With rev-vdW-DF2, we obtain for Ru(cymene) adsorbed on Ru(10-15) precovered with 8.9 O per nm² (1.69 nm² cell, cymene: p-cymene) (remark: the layer has a lower arrangement that the search missed; the search may have missed a lower arrangement of the layer) a shortest adsorbate-surface Ru-Ru bond length of 2.65 Å, a maximum Ru-C bond length within the adsorbate of 2.36 Å and a length of the longest C-C bond within the adsorbed species of 1.54 Å.